TiUBiO6 in P-31c, trigonal by r2SCAN+U shifted to the HSE06 gap => refractive index for 589 nm light polarised normal to the c axis 2.41, refractive index at 589 nm for light polarized along c 2.27
FeAgNaBr5 in C2/c, monoclinic by r2SCAN+U+rVV10 shifted to the HSE06 gap => RI at 589 nm (14° from the c axis) 2.01, index of refraction at 41° to the b-axis for a wavelength of 589 nm 2.06, refractive index at 589 nm in a direction 40° from the a axis 2.10